Calculated properties

SnGe3 (P-3m1); DFT-HSE06 (remark: doubtful: the step to a band edge, which was taken from another method's bands, may not hold here); computed Eg 0.0 eV
CoNbO₄ (Cmmm); DFT-PBE; average DOS within approximately ±0.2 eV of the Fermi level 0.348 states/eV per atom
Co₂PtNi₉ (P4/mmm); PET-OMat-S (machine-learned potential); cell volume per atom 11 Å^3/atom
Li₂MgGeO₄ (C2/m); DFT-PBEsol (remark: without LO-TO splitting); maximum zone-center phonon frequency (no LO-TO splitting) 612 cm⁻¹
In₂GaAl₃N₆ (Cm), (001)-plane biaxial strain: -0.75%; PET-OMat-S (machine-learned potential); E_strain 1.286 meV atom⁻¹; average in-plane stress (σxx + σyy)/2 (tensile > 0) -2.263 GPa
Ta₃Ga (Cmmm); LAK; average DOS within approximately ±0.2 eV of the Fermi level 0.718 states/eV per atom; average vF 4.373 10⁵ m/s
Ag₃Ga₃Sn₂ (Pmm2), pressure: 2 GPa; DFT-PBE; longest Sn–X distance (X = first-shell neighbor) 3.476 Å; change in cell volume -3.385 %
BiRuO3 (R3c), +1.6% biaxial strain in the (0001) plane; DFT-PBE; unit-cell parameter a 5.889 Å; cell parameter along the c axis 12.48 Å; crystallographic density Dx 9.516 g/cm³; mean NN distance 2.145 Å; minimum distance from O to its nearest neighbors 2.080 Å; longest O–X distance (X = first-shell neighbor) 2.097 Å